Q: What does LAK give for AgRuF4 (space group #14) (remark: the magnetic order is undecided)?
A: The largest atomic moment is 0.63 μB, the magnetisation is 0.14 T and the lead of parallel spins over the best other order is 1 meV per magnetic atom.

Task: estimate the r2SCAN+U result for CoZrRuO6 (space group #149).
Answer: magnetic moment 0.00 μB per atom

Q: What does r²SCAN give for TiMo2Fe2Ru4Zn2Sb (space group #139)?
A: The computed band gap is 0.00 eV.

Q: What does r²SCAN give for Zr3FeB4 (space group Pmmm)?
A: The volume is 11.9 Å³ per atom.

Q: What does r2SCAN+rVV10 give for AlSi5B23 (space group #1)?
A: The shear modulus is 129 GPa and the Young's modulus is 308 GPa.

Task: estimate the r²SCAN result for the (111) surface of LiHfPtAl (space group #216).
Answer: surface energy 1.46 J/m²

Q: What does r²SCAN give for the (105) surface of Zr2O2Te (space group #139)?
A: The surface energy is 0.92 J/m².

Q: What does r²SCAN give for CrNiC (space group #26)?
A: The volume is 9.5 Å³ per atom.